Q: What does HSE06 on r2SCAN geometries give for a Zn atom (bonded to 5 O at 1.99 to 2.32 Å) in amorphous InGaZnO4 of low density (5.53 g/cm³) (defect-free, quenched sample 1) (remark: such values missed their lab check; a learned potential made the glass)?
A: The ⁶⁷Zn NMR quadrupolar coupling parameter C_Q is 28.2 MHz.